First-principles data

Task: estimate the PET-MAD-S 1.6 (machine-learned potential) result for a V_W^{0} center (next to 3 S and 3 Te) in trigonal W2SSeTe2 (P3m1, #156) (24-atom supercell, referenced to the pure elements) (remark: doubtful: it includes the strain energy of another functional's geometry).
Answer: defect formation enthalpy ΔHf 2.70 eV